- Y4CTe2(001) surface in C2/m, 21.8 Å film: r2SCAN meta-GGA density of states within about 0.2 eV of the Fermi energy 0.551 states/eV per atom
- Zr2WGe2(100) surface in P4/mbm, 6.8 Å film: BLYP density of states within about 0.2 eV of the Fermi energy 0.996 states/eV per atom
- YPd2Ga, (100) film, about 7 Å thick, with Al for the outermost Ga: r2SCAN meta-GGA density of states within about 0.2 eV of the Fermi energy 0.612 states/eV per atom
- Pd3AsSe(100) surface in C2/m, 15.3 Å film: DFT (PBEsol) density of states within about 0.2 eV of the Fermi energy 0.495 states/eV per atom
- Sr4Ca3Au2(010) surface in C2/m, 6.2 Å film: DFT (PBEsol) density of states within about 0.2 eV of the Fermi energy 0.967 states/eV per atom
- TbNi2Si2 in I4/mmm: r²SCAN+SOC density of states within about 0.2 eV of the Fermi energy 0.643 states/eV per atom, max. atomic spin moment m_s 5.870 μB, magnitude of the largest atomic orbital magnetic moment 0.397 μB
- Pu2Ni2Sn in P4/mbm: HSE06 hybrid DFT (remark: not the ground state) density of states within about 0.2 eV of the Fermi energy 0.500 states/eV per atom, spin polarization near the Fermi level 39.70 %, max. atomic spin moment m_s 4.707 μB
- SrZn3(11-20) surface in R-3m, 8.6 Å film: OFR2 density of states within about 0.2 eV of the Fermi energy 0.493 states/eV per atom